Within GGA-PBEsol, Si substituting for N (next to 1 In and 5 Sc) in Sc5InN6 (C2/m) (1 in 12) is found to have a lattice constant a of 16.99 Å, a lattice constant b of 3.245 Å, a unit-cell edge length c of 5.579 Å, a ⟨dNN⟩ (dopant site, 6-fold coordination) of 2.458 Å and a volume change per atom of 6.020 %.

Measurements on Si (P63/mmc) find a = 3.8, c = 6.28 Å (δ-Si, α-La type, decompressed from β-Si). Measurements on Si (α) find a density of 2.33 g/cm³ (298 K). Within GGA-PBE, hexagonal diamond Si is found to have a lattice constant a of 3.851 Å, a unit-cell edge length c of 6.366 Å, a density of 2.281 g/cm3, an avg. NN distance rNN of 2.364 Å and an average distance d_avg from Si to the 4 nearest atoms of 2.368 Å.

An Au-for-Pt substitution in orthorhombic Al4IrNiPtRu (Pmmm, #47) (1-in-4 replacement) was studied in GGA-PBEsol, where its lattice constant a equals 3.011 Å, its lattice constant b equals 5.839 Å, its unit-cell edge length c equals 5.992 Å, its ⟨dNN⟩ (dopant site, 14-fold coordination) equals 2.813 Å and its volume change per atom equals 0.717 %.

Within r²SCAN, monoclinic ordered Ge0.5Si4.5C (Cm, #8) is found to have a lattice constant a of 18.70 Å, a lattice constant b of 3.589 Å and a unit-cell edge length c of 6.288 Å.

Within rev-vdW-DF2, trigonal HfS4V (P-3m1, #164) is found to have a lattice constant a of 3.452 Å and a unit-cell edge length c of 11.37 Å.

hexagonal ordered ZnS0.5Se0.5 (P6_3mc, #186) was studied in r²SCAN, where its lattice constant a equals 3.904 Å and its unit-cell edge length c equals 12.80 Å.

When PbS2Sn (teallite, Pnma) is measured, the density is 6.36 g/cm³. monoclinic PbS2Sn (C2/m, #12) was studied in GGA-PBEsol, where its lattice constant a equals 13.02 Å, its lattice constant b equals 5.824 Å, its unit-cell edge length c equals 8.254 Å, its density equals 6.547 g/cm3, its avg. NN distance rNN equals 2.883 Å and its lattice parameter β (conventional cell) equals 108.5 deg.

Within LDA, orthorhombic Co3PdSi8 (Cmmm, #65) is found to have a lattice constant a of 7.568 Å, a lattice constant b of 10.88 Å, a unit-cell edge length c of 3.761 Å, a density of 5.448 g/cm3, an avg. NN distance rNN of 2.285 Å and an average distance d_avg from Co to the 8 nearest atoms of 2.292 Å.

In substituting for Sn (site 2 of 2) in SnGe3 (P3m1) (12.5% In) was studied in GGA-PBEsol, where its lattice constant a equals 4.160 Å, its unit-cell edge length c equals 13.70 Å, its ⟨dNN⟩ (dopant site, 4-fold coordination) equals 2.586 Å and its volume change per atom equals -0.174 %.

Within r²SCAN, monoclinic ordered PbSe0.5Te0.5 (Cm, #8) is found to have a lattice constant a of 23.34 Å, a lattice constant b of 4.496 Å, a unit-cell edge length c of 7.784 Å, a density of 8.031 g/cm3, an avg. NN distance rNN of 3.139 Å and a lattice parameter β (conventional cell) of 109.4 deg.

A N-for-C substitution (site 2 of 8) in monoclinic ordered Sn0.125Si0.875C (Pm, #6) (N doping level: 12.5%) was studied in r²SCAN, where its lattice constant a equals 5.441 Å, its lattice constant b equals 3.129 Å, its unit-cell edge length c equals 10.20 Å, its ⟨dNN⟩ (dopant site, 4-fold coordination) equals 1.914 Å and its volume change per atom equals -1.121 %.

Pb substituting for Sn in SiSn (P-6m2) (25% Pb) was studied in r²SCAN, where its lattice constant a equals 4.263 Å, its unit-cell edge length c equals 7.040 Å, its ⟨dNN⟩ (dopant site, 4-fold coordination) equals 2.708 Å and its volume change per atom equals 2.139 %.

Measurements on CoFe (wairauite, Pm-3m) find a density of 8.23 g/cm³ (calculated from X-ray cell). Within GGA-PBEsol, orthorhombic CoFe (Imma, #74) is found to have a lattice constant a of 2.786 Å, a lattice constant b of 3.954 Å, a unit-cell edge length c of 7.942 Å, a density of 8.714 g/cm3, an avg. NN distance rNN of 2.414 Å and a shortest nearest-neighbor distance of 2.414 Å.

Within GGA-PBEsol, Ca substituting for Ba (12-fold site) in Ba3SrNb2O9 (P-3m1) (1 in 6) is found to have a lattice constant a of 5.877 Å, a unit-cell edge length c of 7.692 Å, a ⟨dNN⟩ (dopant site, 12-fold coordination) of 2.882 Å and a volume change per atom of -1.108 %.

A P-for-As substitution in beta-As2BaZn2 (I4/mmm, #139) (1-in-10 replacement) was studied in r²SCAN, where its lattice constant a equals 4.103 Å, its unit-cell edge length c equals 13.60 Å, its ⟨dNN⟩ (dopant site, 4-fold coordination) equals 2.473 Å and its volume change per atom equals -0.764 %.

Within r²SCAN, a Hg-for-In substitution in monoclinic ordered Sc0.75In0.25N (P2/c, #13) (1-in-4 replacement) is found to have a lattice constant a of 5.576 Å, a lattice constant b of 6.448 Å, a unit-cell edge length c of 5.601 Å, a ⟨dNN⟩ (dopant site, 6-fold coordination) of 2.403 Å and a volume change per atom of 0.700 %.